Crystal & Symmetry & Case & Functional & Remark & Result \\
\hline
Mo & Im-3m & Pb substituting for Mo, 1 in 32 & PBE & - & density of states within about 0.4 eV of the Fermi level 0.616 states/eV per atom \\
Ta$_3$WN$_4$ & #187 & - & PBEsol & - & density of states within about 0.4 eV of the Fermi level 0.274 states/eV per atom \\
LiTi2O4 & Imm2 & Bi substituting for Ti (site 2 of 2), 1 in 10 & PBE+U & - & density of states within about 0.4 eV of the Fermi level 0.147 states/eV per atom \\
SrCu$_2$Sb$_2$ & #67 & Si-on-Sb substitution (5-fold site), sublattice concentration 1/12 & r2SCAN & - & density of states within about 0.4 eV of the Fermi level 0.288 states/eV per atom \\
FeCoNi$_6$ & #123 & - & r2SCAN & - & density of states within about 0.4 eV of the Fermi level 0.822 states/eV per atom; spin polarisation near the Fermi level -67.36 %; largest spin moment on one atom 3.146 μB \\
TiTaCN & #160 & Se-on-C substitution, sublattice concentration 1/7 & r2SCAN & - & density of states within about 0.4 eV of the Fermi level 0.377 states/eV per atom \\
EuAl$_2$ & #227 & - & PBEsol & - & density of states within about 0.4 eV of the Fermi level 1.341 states/eV per atom; spin polarisation near the Fermi level 66.17 %; largest spin moment on one atom 6.524 μB \\
Ti$_3$VSi$_4$ & #47 & - & LDA & - & density of states within about 0.4 eV of the Fermi level 0.656 states/eV per atom \\
SiC & Pm & - & PBE & - & density of states within about 0.4 eV of the Fermi level 0.101 states/eV per atom \\
Zr$_2$Ti$_3$N$_5$ & #166 & Sn-on-Ti substitution (site 1 of 2), sublattice concentration 1/12 & PBEsol & - & density of states within about 0.4 eV of the Fermi level 0.399 states/eV per atom \\
TaWS2Se2 & P3m1 & neutral W vacancy, 24-atom cell & PBE+D3(BJ) & - & density of states within about 0.4 eV of the Fermi level 0.633 states/eV per atom \\
In$_6$PAs$_3$Sb$_2$ & #156 & - & PBE & - & density of states within about 0.4 eV of the Fermi level 0.477 states/eV per atom; shear modulus (Hill average) 23.67 GPa; Young's modulus (Hill average) 62.18 GPa; elastic constant C11 87.84 GPa; elastic constant C12 39.48 GPa; elastic constant C13 42.01 GPa \\
Ba3Ac & P63/mmc & neutral Ac vacancy, 24-atom cell & PBEsol & - & density of states within about 0.4 eV of the Fermi level 1.690 states/eV per atom \\
Mo₃ReS₈ & Pmm2 & neutral molybdenum vacancy (VMo) (site 3 of 3), 24 atoms/cell & rev-vdW-DF2 & - & density of states within about 0.4 eV of the Fermi level 0.618 states/eV per atom \\
Sn$_3$Si$_5$ & #160 & Al-on-Sn substitution (site 1 of 3), sublattice concentration 1/12 & WC & - & density of states within about 0.4 eV of the Fermi level 0.114 states/eV per atom \\
HfZrSe$_2$Te$_2$ & #156 & Ta-on-Hf substitution, sublattice concentration 1/4 & PBEsol & - & density of states within about 0.4 eV of the Fermi level 0.313 states/eV per atom \\
Sc2Ge2Sb2Te3Se5 & Pm & - & rev-vdW-DF2 & doubtful & density of states within about 0.4 eV of the Fermi level 0.127 states/eV per atom \\
Ag & - & substitutional Mn impurity, sublattice concentration 1/27 & LDA & doubtful & density of states within about 0.4 eV of the Fermi level 0.330 states/eV per atom \\
PtPdGe & #189 & - & PBEsol & - & density of states within about 0.4 eV of the Fermi level 0.211 states/eV per atom \\
Ba3HfPb2O9 & P4/mmm & - & SCAN & doubtful: the average over energy may be far from the value at the Fermi level itself, and can even change the other way & density of states within about 0.4 eV of the Fermi level 0.224 states/eV per atom \\
V$_2$NbN$_3$ & #187 & - & LDA & - & density of states within about 0.4 eV of the Fermi level 0.213 states/eV per atom \\
As & #64 & substitutional Si impurity, sublattice concentration 1/24 & PBE+D3(BJ) & - & density of states within about 0.4 eV of the Fermi level 0.170 states/eV per atom \\
Ni$_2$AgSn & #225 & Cu-on-Ni substitution, sublattice concentration 1/16 & LDA & - & density of states within about 0.4 eV of the Fermi level 0.574 states/eV per atom \\
HfNbCN & #187 & neutral vacancy on the Hf sublattice, 32-site supercell & PBEsol & - & density of states within about 0.4 eV of the Fermi level 0.260 states/eV per atom \\